Simulation summary

At the r2SCAN meta-GGA level, ScPt6Ga [P4/mmm] shows a volume per atom of 15 Å^3/atom.